- NpPd2Si2 (space group I4/mmm): r2SCAN-L (remark: not the ground state) electronic density of states near the Fermi level (within about 0.2 eV) 0.889 states/eV per atom, electron spin polarization in an energy window around E_F 21.86 %, largest atomic spin magnetic moment 3.630 μ_B
- LaNiO3 (space group C2/c): HSE06 (remark: doubtful) net magnetization 0.2 μB per atom